r2SCAN run on W2IrNi (space group Pmm2), +3% [100] uniaxial strain finished: longest W bond length in the first coordination shell = 2.816 Å, ⟨ε_⊥⟩ = -0.756 %